{"compound": "a-SiO2 terminated by OH at an areal density of 4.1 nm⁻²", "system": "band of the antisymmetric C-H stretch of CH3 bonded to N (the higher in wavenumber of 2 such; 3 modes per cell) at the reacting site before the step O-H* + O-Hf(NEtMe)3* → (O)2Hf(NEtMe)2* + HNEtMe (earlier: Hf(NEtMe)4 binds at O-H and loses NEtMe as HNEtMe), simulation cell of 1.5 nm²", "method": "r²SCAN+rVV10", "remark": "not checked against measurements; one small patch, and a learned potential made the glass", "out-of-plane IR intensity per cell [km/mol]": 5.1}